Calculated properties

According to DFT (r2SCAN), a (100) slab of LiPdAg₆ (space group Fm3̄m, cubic) has a surface energy γ of 1.02 J m⁻².
According to DFT (r2SCAN), YAu₂Al (space group Fm3̄m, cubic) has a net spin moment of 0.00 Bohr magnetons per atom.
At the r2SCAN0 level, La₂W₃O₁₂ (space group Ia3̄d, cubic) shows a theoretical direct band gap of 7.47 eV, a density of 4.58 g/cm³ and a formation energy ΔEcp relative to the most competing phases of 75 meV per atom. When La2W3O12 (C2/c) is measured, the density is 6570 kg/m³.
At the DFT (r2SCAN) level, a (310) slab of Ni₃GaB (space group Pm3̄m, cubic) (NSP calculation) shows a surface energy γ of 1.53 J m⁻².